Calculations on BaCl (Fm-3m) with DFT-PBE yield a total magnetic moment per atom of 0.00 μB/atom.

With DFT-r2SCAN, we obtain for the potassium europium titanium oxide K₂Eu₂Ti₃O₁₀ (I4/mmm, tetragonal) a density of 5.20 g/cm³, an E_compound − E_competing phases of 21 meV/atom, an energy of cohesion of 5.93 eV/atom and a density of states at the Fermi energy of 0.36 per eV per atom.